Simulation summary

At the r2SCAN+D3(BJ) level, ZrTe2 (space group R-3m, no. 166) shows a density of states within about 0.2 eV of the Fermi level of 0.214 states/eV per atom and a mean Fermi velocity of 4.295 10⁵ m/s.

At the WC level, Mn4Fe2AlPb (space group I4/mmm, no. 139) shows a density of states within about 0.4 eV of the Fermi level of 0.950 states/eV per atom, a spin polarisation near the Fermi level of 5.17 % and a largest spin moment on one atom of 2.126 μB.

According to rev-vdW-DF2, Li3Sc3Ag3Al2Ga (space group Imm2, no. 44) has a computed band gap of 0.00 eV.

At the HISS+SOC level, LaZn5P (space group P4/mmm) shows a density of states within about 0.2 eV of the Fermi level of 0.398 states/eV per atom.

According to r2SCAN+rVV10+SOC, GeSi (space group Iba2, no. 45) has a volume of 19.4 Å³/atom.

According to PET-OMat-S (machine-learned potential), Hf4InAl (space group P-6m2, no. 187) (remark: without LO-TO splitting) has a highest zone-center phonon of 267 cm-1.

According to SOGGA11, SrInZn2Ga (space group Imm2, no. 44) has a volume of 24.1 Å³/atom.

According to r2SCAN, InB2AsSb2 (space group P3m1) has a formation energy of 0.25 eV/atom.

At the ωB97X level, GeSi2 (space group P-3m1, no. 164) (pressurized to 1 GPa) shows a computed band gap of 5.28 eV.

At the HSE06 level, Mg2Zn3Se3Te2 (space group R3m, no. 160) shows a formation energy of -0.92 eV/atom.

According to HSE06, Ir4Ga4AlB (space group C2/m, no. 12) has a formation energy of -0.54 eV/atom.

At the BEEF-vdW level, AgAlSnS4 (space group I-4, no. 82) shows a hole mass (harmonic mean over directions) of 1.913 m_e.

According to HISS, BaRuIrAs2 (space group I-4m2, no. 119) has a computed band gap of 0.00 eV.

According to PET-OMAD-S (machine-learned potential), stannite Cu2ZnSiS4 (space group I-42m, no. 121) has a formation energy of -0.60 eV/atom.

At the PBEsol level, MgTl2SiS4 (space group I-42m, no. 121) shows an elastic constant C13 of 18.48 GPa, an elastic constant C33 of 101.7 GPa, an elastic constant C44 of 3.77 GPa and a Poisson's ratio (Hill average) of 0.369.

At the PBEsol on HSE06 bands + spin-orbit coupling level, AlBN2 (space group Pm, no. 6) (+1.5% (100) biaxial strain) (remark: doubtful) shows an electron mobility at 300 K (normal to the strained plane) of 84.86 cm²/(V s).